Zr4MoGa3 (I4/mcm), at 8 GPa | HSE12s | density of electronic states g(E) within roughly 0.4 eV on either side of the Fermi level: 0.732 states/eV per atom
monoclinic SnGeSeTe (Pm, #6) | hybrid DFT (HSE06) | calculated Eg: 0.8 eV
Ba3CaO4 (Cmmm) | DFT (r2SCAN) | Debye temperature from elastic wave velocities: 336.9 K
tetragonal Y2Co2O5 (P42/m, #84) | DFT (PBEsol) | C13: 98.22 GPa | C33: 368.9 GPa | C44: 42.64 GPa | largest single-site spin moment (m_max): 0.884 Bohr magnetons | Hill-averaged Poisson ratio: 0.331 | polycrystalline longitudinal sound velocity: 6.471 km s⁻¹
InBiTe2 (C2/c) | DFT (PBEsol) | density of electronic states g(E) within roughly 0.2 eV on either side of the Fermi level: 0.417 states/eV per atom
tetragonal Mg3Lu4Al (P4/mmm, #123), (001) plane strained biaxially by +1.2% | AM05 | density of electronic states g(E) within roughly 0.2 eV on either side of the Fermi level: 0.839 states/eV per atom
orthorhombic PbSiC2 (Pmm2, #25) | DFT-LDA | volume: 15 Å³/atom
monoclinic CdGaSiN3 (Cc, #9) | HSE06+BSE | reflectance (589 nm): 17.35 % | refractive index n (λ = 589 nm): 2.428
tetragonal NaAlSiO4 (I-4, #82), in the unit cell of AgAlSiO4 | DFT (PBEsol) | C33: 93.89 GPa | C44: 38.01 GPa | Hill-averaged Poisson ratio: 0.262 | polycrystalline longitudinal sound velocity: 6.460 km s⁻¹ | polycrystalline transverse sound velocity: 3.671 km s⁻¹ | Debye temperature from elastic wave velocities: 511.1 K [experiment: unstrained NaAlSiO4 (nepheline, P63): Poisson's ratio 0.24 (natural mineral, Vishnevya Mts)]
orthorhombic SbGa2NAs2 (Imm2, #44) | GAM | ΔEf: 0.2 eV atom⁻¹
monoclinic CsAgS3 (C2/c, #15), +2% biaxial strain in (001), no Poisson relaxation | DFT (r2SCAN) | effective mass of electrons: 0.57 m₀
trigonal Ni2Cu4Al9 (P-3m1, #164), pressurized to 20 GPa | SCAN | density of electronic states g(E) within roughly 0.4 eV on either side of the Fermi level: 0.199 states/eV per atom
orthorhombic Ba3Ge2Si2 (Immm, #71), pressurized to 6 GPa | DFT-LDA | calculated Eg: 0.0 eV
Cd7PbS7Se (R3m) | r2SCAN-L | calculated Eg: 1.1 eV
monoclinic Si2HCl5 (P21/c, #14) | rVV10 | direction-averaged hole mass mh (harmonic mean): 2.634 m₀ | Voigt–Reuss–Hill shear modulus: 3.32 GPa | Young's modulus (Voigt–Reuss–Hill average): 8.89 GPa | Hill-averaged Poisson ratio: 0.338
rhombohedral RbOsF6 (R-3m, #166) | MS-B86bl (remark: doubtful) | effective mass of electrons: 8.97 m₀